copper at the (001) twist boundary (Σ5) of fcc iridium (on Ir sites, solute coverage 2.71 atoms/nm²) was studied in r²SCAN, where its minimum Cu-Ir distance equals 2.76 angstrom, its Cu solute Bader net charge equals 0.39 e and its expansion normal to the boundary relative to the clean boundary equals -0.02 angstrom.